DFT results

crystal  space group  system  theory  remark  result
Ti substituting for Al at the coincidence interface of Al3Sc(111) with Ta-terminated WC-type TaN(0001)  -  one solute atom per 0.87 nm², matched at 1:4 surface cells, rotated by 0°, TaN strained by -1.6% and -1.6%  r2SCAN  this method missed its lab check; an idealized interface, with no sites tried inside the TaN; the host has moments that may be an artifact; the conductor would break within itself first  Rice-Wang strengthening energy per solute atom (positive = strengthening, negative = embrittling), solute remaining on the Al3Sc surface -0.07 eV; change in work of separation per unit area, solute on the Al3Sc fracture surface -0.01 J/m2
Mn interstitial in hydrogenated amorphous silicon carbonitride (a-SiCN:H, 39 at.% H)  -  charge +3, Fermi level at mid-gap, mean over cells' lowest sites  DD-PBE0 on r²SCAN geometries  not checked against measurements; the glass is a bond-switching model; charge or spin leaves the guest in some cells; an electronic state is unsure; the glass settled further in some cells  insertion energy relative to an isolated Mn atom 2.97 eV
ZrO2/SiO2 on Si(001)  -  O atom (bonded to 1 Si at 1.61 Å and 1 Zr at 2.05 Å with an angle of 95°; 2.1 Å from the defect's centre; 2.4 Å into the amorphous SiO2 from the SiO2/ZrO2 interface nearest the channel's upper face) at interstitial H (charge -1; 2.8 Å into the amorphous SiO2 from the Si/SiO2 interface at the channel's upper face) in a stack  PBEsol ΔSCF on HSE06 geometries  atoms' shifts narrowly missed their lab check; one small model of the interface; atoms move off their sites  O 1s core-electron binding energy (CEBE) minus its mean inside the amorphous SiO2 on the channel's top face without the defect -2.13 eV; ΔE_IS(O 1s) relative to the mean line in defect-free amorphous SiO2 on the channel's upper face -1.47 eV; relaxation (final-state) component of the O 1s BE shift with respect to the mean line in the undefected amorphous SiO2 on the channel's upper face -0.66 eV
shorted Hf0.5Zr0.5O2-based FeCAP (Pca21 phase, (111) orientation) with Rh(111) electrodes  -  6 cation planes thick, ordered alloy, fcc Rh strained to fit the film, abrupt single-domain model, polarization counted from cubic fluorite, with 1/2 N added for each outermost cation at its top interface, polarized away from the top interface  PBEsol on r²SCAN+rVV10 geometries  not checked against measurements  normal component of the electric field within the film (negative if directed against the polarisation) -2.9 MV/cm
rutile germania  -  Ba-for-Ge substitution (Ba_Ge)  r²SCAN with HSE06 band edges  a further charge may be stable  highest thermodynamically stable charge state 0.00 e; minimum stable charge q_min -2 e
nickel disilicide  Fm-3m  Hf-for-Si substitution (Hf_Si), rich limits set by the pure elements or spontaneous vacancies, ignoring other compounds  optB86b-vdW on r²SCAN geometries  not checked against measurements  dissolution energy of Hf from bulk Hf (Ni-rich) -0.44 eV; dissolution energy of Hf from bulk Hf (Si-rich) 0.05 eV
hydroxylated (010) surface of β-Ga2O3 with OH densities of 5.8 nm⁻² (terminal) and 5.8 nm⁻² (bridging)  -  C atom (in C2H6GaO; bonded to 3 H and Ga) of the adsorbed product of the step O-GaMe2* + N2O → O-GaMe(OMe)* + N2 (earlier: GaMe3 binds at O-H and loses Me as CH4), coverage 0.73 per nm²  HSE06 ΔSCF on r²SCAN+rVV10 geometries  not checked against measurements; the product may have lower forms  ΔE_B(C 1s) relative to gas-phase TMGa (C bound to 3 H and Ga) 0.13 eV
zinc-blende boron nitride  -  interstitial P atom (P_i), charge +1  HSE06 (partly with r²SCAN force constants) + T-matrix  not checked against measurements; the defect's scattering is probably a little low; a charged defect's resonance can depend on the cell's size  lowest resonance frequency of phonon scattering from scattering phase shifts, sharp and broad resonances alike 6.1 THz
porous organosilicate glass (SiCOH) with a CH3:Si ratio of 2:3 (Si27C18O45H54 model)  -  one NO molecule, at one cell's lowest site, centred 2.78 Å from the nearest atom of the undisturbed glass, closest contact O to H 2.70 Å, at rest  r²SCAN+rVV10  the glass is a bond-switching model; the search can miss sites where the gas takes an electron or reacts  sum of the net Bader charges of the molecule's atoms -0.02 e; on-molecule spin as a fraction of the free-molecule spin (S/S_free) 0.99; internuclear distance of the molecule's bond 1.166 Å; maximum displacement magnitude among the glass matrix atoms 0.08 Å; glass-network distortion energy ΔE_dist 0.01 eV
the reaction SiH3Cl* → SiH3* + Cl* on Si-terminated Mo3Si(110) precovered with 3.7 N(CH3)2 per nm²  -  1.35 nm² cell  RPBE//rev-vdW-DF2  the layer rearranges into a higher form than its reference, and a lower one may exist; the search may have missed a lower arrangement of the layer; the top lies below the separated reactants or products  reverse barrier referenced to the products adsorbed separately -0.29 eV; transition-state energy relative to the gas-phase reactant 0.36 eV; E_TS(covered) − E_TS(clean), both relative to the gas phase 0.97 eV
ordered Mg0.125Zn0.875Se  F-43m  As-for-Mg substitution (As_Mg), an ordered alloy, in the growth that favours it most, with chemical potentials relative to the elements of 0 eV for As and -2.71 eV for Mg  r²SCAN with HSE06 band edges  the defect may not keep this charge in a larger cell; an unsure finite-size correction; not checked against measurements  defect formation energy of the +3 charge state for E_F at the valence band edge 0.08 eV
Si interstitial near the SiO2/Si3N4 interface  -  1.8 Å into the amorphous SiO2 from interface 1, bonded to 1 N + 2 O + 1 Si at charge +2, bonded to 2 O + 2 Si at charge 0  r2SCAN  one site in one model; shallow levels aren't counted; includes a wider rearrangement of the stack; the defect moves or rebonds away from this site  stable charge state at the a-Si3N4 VBM 2 e; thermodynamically stable charge state for E_F at the a-Si3N4 CBM 0.00 e
OH-terminated α-cristobalite SiO2(101) with 4.9 single Si-OH groups per nm²  -  band of the Si-O stretch of OH bonded to Si (mixed with the bend of OH bonded to Si; motion of the slab's own bonds; 7 modes per cell) at the reacting site before the step O-SiMe3* + BCl3 → O-BCl2* + SiMe3Cl (earlier: SiMe3(NMe2) binds at O-H and loses NMe2 as HNMe2), 1.6 nm² cell  r²SCAN+rVV10  such values missed their lab check in r2SCAN+rVV10  harmonic wave number of the lowest-energy mode in the band 892 cm^-1; highest harmonic normal-mode frequency within the band 975 cm^-1; harmonic vibrational frequency for an electric field normal to the surface 928 cm^-1; infrared absorption wavenumber (harmonic approx., in-plane field) 911 cm^-1
the gas-phase ligand exchange IrHF5 + AlH3 → IrH2F4 + AlH2F  -  -  ωB97X-D3(BJ)  -  distance between the Ir and F atoms of the reacting bond in the first reactant 1.91 Å; Ir–F Mayer bond order in the first reactant (reacting bond) 0.77; q(Ir) (Hirshfeld, reactant 1) 0.77 e; internuclear distance of the reacting Al–H bond in the second reactant 1.59 Å; MBO of the reacting Al–H bond in reactant 2 0.95; Hirshfeld partial charge on the Al atom of the second reactant 0.49 e
a free-standing (101) film of 8 cation layers cut from polar orthorhombic (Pca21) HfO2  -  polar axis c, with 1 HF taken up on each face per 36 Å² cell  one-shot HSE06 on r²SCAN+rVV10 orbitals and geometries  not checked against measurements; includes the effect of the field from its faces' net charge; it may have no barrier to the lower form; only metastable  slab energy in excess of the bulk crystal and free HF at 0 K, divided by the total area of both surfaces 0.654 J/m2; E_form from bulk monoclinic P21/c and free molecular HF at 0 K 257.6 meV per cation
scission of surface-bound SiH2(CH3)2 into surface-bound SiH2CH3 and CH3 on W(110)  -  -  rev-vdW-DF2  it probably has a faster way to split  Si-C bond length in the transition state (breaking bond) 2.42 Å; TS imaginary mode frequency with a frozen slab (absolute value) 270 cm^-1; net QTAIM charge on the adsorbate in the transition state -0.71 e; ZPVE correction to the forward barrier height -0.04 eV
N vacancy near the pseudomorphic Al0.5Ga0.5N/GaN(0001) interface  -  3.6 Å into the GaN from interface 2, the N face, (000-1), of GaN against Al0.5Ga0.5N, at a site bonded to 4 Ga  HISS  one site in one model; the same calculation in HSE06 missed its lab check  thermodynamic charge transition level ε(+3/+1) referenced to the GaN valence band maximum 0.90 eV; thermodynamic charge transition level ε(+1/0) referenced to the GaN valence band maximum 3.60 eV; thermodynamic charge transition level ε(0/-1) referenced to the GaN valence band maximum 3.66 eV
amorphous Ga-Zn-O with Ga:Zn = 5:1  -  Zn atom (bonded to 5 O at 2.02 to 2.16 Å), defect-free, quenched sample 7  LAK on r²SCAN geometries  such values missed their lab check; a learned potential made the glass  electric quadrupole interaction constant C_Q(⁶⁷Zn) 26.0 MHz
first transition state in the aqueous oxidation of the Ge-Si bond of Ge(OH)3-SiH3 (a cluster model of SiGe) by peracetic acid  -  3 further explicit waters, etchant at 1 mol/L, multistep oxidation; at this point: Si-O forms, Ge-Si breaks and 3 H transfers  ωB97M-V/SMD//B3LYP-D4  -  Ge–Si(leaving group) Wiberg bond index 0.81; q_IAO(central Ge) 1.26 e; charge of the departing Si atom in the intrinsic atomic orbital basis 0.55 e
Os adatom on Ag(111)  -  -  r²SCAN+rVV10  this method missed its lab check on metal adatoms  adsorption energy relative to the free atom (negative = bound) -2.938 eV
amorphous In-Zn-O with In:Zn = 1:5  -  In atom (bonded to 6 O; to 5 O without the defect; 3.50 Å from the defect) at interstitial H (charge -1; as a hydroxyl; nearest metals Zn at 2.4 Å, Zn at 2.6 Å, Zn at 2.7 Å, Zn at 2.9 Å and Zn at 3.0 Å)  LAK on r²SCAN geometries  such values missed their lab check, which had only other elements; a learned potential made the glass; it may ionize in a larger cell; metals trap two of the electrons, and in HSE06 such forms are almost never as stable as charge +1; the sign means little, as η is near 1  ¹¹⁵In quadrupolar coupling constant C_Q 198 MHz
excess oxygen atom in a-Ti60Ni40  -  mean over cells, without zero-point energy  PBEsol on rescaled r²SCAN geometries  not checked against measurements; for H in metallic glasses such barriers are mostly above the measured ones; a learned potential made the glass  E_a per atom for permeation from triplet O2(g) -3.53 eV; E_a for diffusion 2.21 eV
amorphous silicon oxycarbide with 9% C and no H (modelled as Si42C10O64)  -  reaction Si-O + HBr → Si-Br + H-O of one molecule with one Si-O bond, at one 1.67 Å bond picked as typical, with the attacked Si bonded to 3 O and 1 C, and the leaving O to 2 Si at an angle of 131° to the bond  rev-vdW-DF2 on r²SCAN+rVV10 geometries  barely checked against measurements; the glass is a bond-switching model; probably about 0.2 eV too low, to judge by coupled cluster on molecules  energy of the activated complex relative to the free gas and the bare glass 2.07 eV; ΔE‡ relative to the molecule's lowest minimum beside the bond 2.56 eV
HfSiO4  I41/amd  vanadium (V, which isn't a vacancy) on Hf's site, charge -1, spin 1, about Cs symmetry, nucleus: V with 7 O at 2.01 to 2.28 Å, part of the defect and with the most spin  r²SCAN on HSE06 geometries  transition-metal guests' couplings missed their lab check; the orbital term is left out, and may be large  Fermi contact contribution to the ⁵¹V hyperfine coupling -126 MHz; vanadium-51 axial hyperfine parameter b (with A∥ = a + 2b) 34.4 MHz